compound; space group; case; theory; result
Ba2PtAu3In4; P-4m2; -; r2SCAN meta-GGA; "zz component of the Pt electric-field-gradient tensor in its principal axis system 15.6 ×10²¹ V/m²; Pt quadrupolar asymmetry parameter ηQ 0.00"
Tl3Mg2NpSe6; C2/m; -; r²SCAN+rVV10; "avg. Bader vol. (Tl) 29.1 Å^3; avg. Bader vol. (Mg) 6.3 Å^3; avg. Bader vol. (Np) 19.5 Å^3; avg. Bader vol. (Se) 32.8 Å^3"
Ba4AuBiI2; P2/m; -; r²SCAN+rVV10; density of states at the Fermi level with spin-orbit coupling 0.30 per eV per atom
Cu2HgSiTe2Se2; C2; -; GW (G₀W₀@HSE06); theoretical band gap 1.04 eV
SrMgAu; P4/nmm; 197Au Mössbauer resonance; r2SCAN meta-GGA; "quadrupolar splitting for Au -0.54 mm/s; zz component of the Au electric-field-gradient tensor in its principal axis system -5.06 ×10²¹ V/m²; Au quadrupolar asymmetry parameter ηQ 0.00"
Nb9Mn4Ge; I4/mcm; -; r2SCAN meta-GGA; energy above hull (E_hull) 8 meV/atom
Y3Ir2In3; P-62m; 193Ir Mössbauer resonance; r2SCAN meta-GGA; "quadrupolar splitting for Ir 4.47 mm/s; zz component of the Ir electric-field-gradient tensor in its principal axis system 29.0 ×10²¹ V/m²; Ir quadrupolar asymmetry parameter ηQ 0.00"
ZnMnSnF6; P-31c; -; r²SCAN with spin–orbit coupling; "MAE per unit volume -0.015 MJ/m³; magnetic anisotropy energy (MAE) -0.013 meV per magnetic atom"